Calculated properties

Calculations on Pd3Be in No. 63 (monocrystalline with (010) top facet, current flow along [100], zero surface specularity) with r2SCAN + a Boltzmann size-effect model (remark: not checked against measurements; its bulk resistivity comes from a calculation that missed its lab check) yield a line resistivity at 295 K (5 nm CD, aspect ratio 1) of 10.6 uOhm cm, a line resistivity at 295 K (10 nm CD, aspect ratio 1) of 7.49 uOhm cm and a line resistivity at 295 K (20 nm CD, aspect ratio 1) of 5.78 uOhm cm.

Calculations on tetragonal molybdenum monoboride (monocrystalline with (001) top facet, current flow along [100], zero surface specularity) with r2SCAN + a Boltzmann size-effect model (remark: not checked against measurements; its bulk resistivity comes from a calculation that missed its lab check) yield a line resistivity at 295 K (5 nm CD, aspect ratio 1) of 30.1 uOhm cm, a line resistivity at 295 K (10 nm CD, aspect ratio 1) of 20.9 uOhm cm and a line resistivity at 295 K (20 nm CD, aspect ratio 1) of 16.2 uOhm cm.

With PBEsol + a Boltzmann size-effect model, we obtain for TaIr in No. 51 (monocrystalline with (010) top facet, current flow along [001], zero surface specularity) (remark: not checked against measurements; its bulk resistivity comes from a calculation that missed its lab check; the lattice has imaginary phonons at 295 K in one or more functionals) a line resistivity at 295 K (5 nm CD, aspect ratio 1) of 39.1 uOhm cm, a line resistivity at 295 K (10 nm CD, aspect ratio 1) of 32.3 uOhm cm and a line resistivity at 295 K (20 nm CD, aspect ratio 1) of 29.0 uOhm cm.